DFT results

Q: What does r2SCAN+D3(BJ) give for Nb2 S5 Se1 W1 [Cm]?
A: The volume is 20 A^3/atom.

Q: What does HSE06 give for NaLi3C2O6 [P-3m1]?
A: The mass per unit volume is 2.098 g/cm³, the mean NN distance is 1.632 Å, the length of lattice vector a is 4.959 Å, the lattice constant c is 6.090 Å, the Na–neighbour distance averaged over the 6 closest atoms is 2.316 Å and the Li–neighbour distance averaged over the 6 closest atoms is 2.355 Å.

Q: What does HSEsol give for ordered BaMg₀.₂₅Zn₀.₇₅Ge [Imm2]?
A: The density of states within about 0.4 eV of the Fermi energy is 0.181 states/eV per atom.

Task: estimate the LDA result for a neutral Se vacancy in a sheet of Zr2TiSe6 (36-atom cell) (remark: doubtful).
Answer: workfunction 5.3 eV